Computed values

At the HSE06 + Boltzmann transport with a constant mean free path level, chalcopyrite TlCuSe$_2$ (r2SCAN-relaxed structure) (remark: the same calculation in r2SCAN missed its lab check; its Fermi surface is small, so slight doping could change this greatly; it has a gap, or nearly one, in some functional, so may be no metal) shows a single-band carrier concentration at 295 K from the absolute value of the mean R$_H$ of 0.000515 ×10²² cm⁻³ and a carrier Hall mobility normalised to a mean free path of 1 nm at 295 K of 19.6 cm2/V·s.

At the PBEsol on r2SCAN+rVV10 geometries level, a self-supporting (100)-cut sheet of tetragonal anatase (I41/amd) TiO$_2$ made up of 9 layers of cations (clean surface) (remark: not checked against measurements) shows a γ$_{surf}$ (mean of both faces) of 0.71 J/m² and an absolute electrostatic potential energy difference between the vacuum regions on either side of the slab of 0.01 eV.

According to collision-limit rate theory on PW6B95-D3(BJ)//ωB97X-D3(BJ), the gas-phase oxidative addition CoCp(CO) + SiH4 → CoH(SiH3)Cp(CO) (remark: the same calculation in ωB97M-V missed its lab check on rates; no saddle was found, and the real rate may be far lower; needs a change of spin, so may be far slower; may be far slower at low pressure) has an upper limit of log10 of the reaction rate constant in cm³ per molecule per second (S = 0 pathway, 100 °C, P → ∞) of -9.4, an upper limit of log10 of the reaction rate constant in cm³ per molecule per second (S = 0 pathway, 200 °C, P → ∞) of -9.4, an upper limit of log10 of the reaction rate constant in cm³ per molecule per second (S = 0 pathway, 300 °C, P → ∞) of -9.7 and an upper limit of log10 of the reaction rate constant in cm³ per molecule per second (S = 0 pathway, 400 °C, P → ∞) of -10.1.

According to r2SCAN+rVV10, OH on a single free h-BN sheet (coverage 0.74 × 10¹⁴ cm⁻², molecular state) (remark: not checked against measurements) has a binding energy to the surface (negative if bound) of -0.53 eV.